DFT results

| Formula | Space group | Case | Functional | Remark | Principal ³¹P hyperfine value (smallest in size) [MHz] | Principal ³¹P hyperfine value (middle in size) [MHz] | Principal ³¹P hyperfine value (largest in size) [MHz] |
|---|---|---|---|---|---|---|---|
| zinc-blende InP | F4̄3m | In vacancy, charge 0, spin 1/2, about Cs symmetry, nucleus: P with 3 P at 2.25 Å, part of the defect, 5.2 Å from the atom with the most spin | HSE06 | a lower, rearranged state exists; the state is in doubt; rough, as it's sensitive to the k-mesh; the isotropic part lacks core polarization | 1.09 | 1.22 | 2.64 |
| beta-Si₃N₄ | P6₃/m | P incorporated on the Si sublattice next to the H interstitial, charge -1, spin 1/2, about C1 symmetry, nucleus: P with 2 N at 1.74 to 1.76 Å, part of the defect and with the most spin | HSE06 | this charge is never the stable one; the isotropic part lacks core polarization | 15.8 | 43.8 | 851 |
| α-quartz SiO2 | P3221 | B on Si's site next to P on Si's site, charge +1, spin 1/2, about C1 symmetry, nucleus: P with 4 O at 1.51 to 1.54 Å, part of the defect, 3.87 Å from the atom with the most spin | HSE06 | the isotropic part lacks core polarization | -2.06 | -3.17 | -3.24 |
| β-Ga2O3 | C2/m | P on O's site, charge 0, spin 1/2, on the O site with 3 Ga at a mean 1.91 Å, about Cs symmetry, nucleus: P with 3 Ga at 2.20 to 2.28 Å, part of the defect and with the most spin | HSE06 | this charge is never the stable one; the isotropic part lacks core polarization | 117 | 118 | 860 |
| wurtzite GaN | P6₃mc | P incorporated on the N sublattice, charge +1, spin 1/2, about C1 symmetry, nucleus: P with 4 Ga at 2.23 to 2.29 Å, part of the defect and with the most spin | HSE06 | the isotropic part lacks core polarization | -119 | -122 | 327 |
| alpha-Al₂O₃ | - | P incorporated on the Al sublattice, charge -1, spin 1/2, about C3 symmetry, nucleus: P with 3 O at 1.88 to 1.90 Å, part of the defect and with the most spin | HSE06 | the isotropic part lacks core polarization | 441 | -569 | -569 |
| monoclinic HfO₂ | P2₁/c | P incorporated on the Hf sublattice, charge 0, spin 1/2, about C1 symmetry, nucleus: P with 3 O at 1.57 to 1.59 Å, part of the defect and with the most spin | HSE06 | this charge is never the stable one; the isotropic part lacks core polarization | 3204 | 3208 | 3778 |
| zinc-blende GaP | - | P vacancy, charge -2, spin 1/2, about C2 symmetry, nucleus: P with 4 Ga at 2.36 to 2.58 Å, 4.01 Å from the atom with the most spin, mean of 2 alike | HSE06 | this charge is never the stable one; rough, as it's sensitive to the k-mesh; the isotropic part lacks core polarization | 70.4 | 71.7 | 82.8 |
| 2H-AlN | - | P incorporated on the N sublattice, charge +3, spin 1/2, about C1 symmetry, nucleus: P with 1 N at 1.78 Å and 4 Al at 2.22 to 2.51 Å, part of the defect and with the most spin | HSE06 | a lower, rearranged state exists; the isotropic part lacks core polarization | -147 | -154 | 492 |
| 4H-SiC | - | P incorporated on the Si sublattice next to the H interstitial, 4H polytype, charge +1, spin 1/2, on the hexagonal site of Si, about C3v symmetry, nucleus: P with 1 H at 1.75 Å and 3 C at 1.77 Å, part of the defect and with the most spin | HSE06 | this charge is never the stable one; the isotropic part lacks core polarization | 246 | 246 | 834 |